DFT results

Crystal  Space group  System  Theory  Remark  Cell volume per atom [Å^3/atom]
RuO₄  C2/c  +2% biaxial strain in the (001) plane  r2SCAN+D3(BJ)  -  15.0
LaAuInGa₂  Imm2  -  PET-OMat-S (machine-learned potential)  -  22.7
Mn₈Ge  I4/mmm  +0.8% biaxial strain in the (001) plane  HSE06  -  10.7
NpH2  Fm-3m  +0.8% biaxial strain in the (001) plane  GGA-PBEsol  not the ground state  11.4
ordered Mg₀.₂₅Hg₀.₇₅Se₀.₇₅Te₀.₂₅  Amm2  -  r2SCAN-L  -  30.7
CrPd₄Au₃  I4/mmm  spins alternating (101) planes  GGA-PBEsol  -  15.3
SrTlO₆I  P312  -  HSE06  -  15.3
Mn₂HfTeO₈  Cmmm  no spin  r²SCAN  -  10.6
Mo₂Al₃  I4/mmm  +1.2% biaxial strain in the (001) plane  r²SCAN  -  15.5
FeAg₂ZnO₄  P2/m  spins parallel  AM05  -  11.6
RbCaRhF₆  F4̄3m  -  LDA  -  12.9
Lu3In5  Cmmm  -  r2SCAN+SOC  -  24.2
AgHg₂GaTe₄  I4̄  -  r²SCAN  -  33.0
Cu₆PbWTe₈  F4̄3m  -  PET-OMAD-S (machine-learned potential)  -  26.7
CoNi₇Si₂Ge₂  Pm  -1% biaxial strain in the (010) plane  PET-OMat-S (machine-learned potential)  -  11.3
Ti₂BiSb₃  Fmm2  +0.5% biaxial strain in the (001) plane  GGA-PBEsol  -  21.7